DFT results

CrNiRh₂ [No. 123] | OFR2 (remark: doubtful) | magnetization M: 0.22 μB/atom
Au7In6Sb2 [P-3m1], (0001) surface, 18.7 Å film | SOGGA (remark: doubtful) | near-Fermi-level density of states (DOS, window half-width ≈ 0.2 eV): 0.420 states/eV per atom
Cu₂FeAlO₄(10-10) [No. 164], 7.3 Å film | HSE06 | maximum local spin moment: 4.138 μB
MnSn₂ [No. 140], Lu_{Sn}, 1 in 16 | PBEsol+DMFT | largest screened d-shell local moment in the paramagnetic phase: 3.223 μB | maximum instantaneous local moment of a d shell: 3.441 μB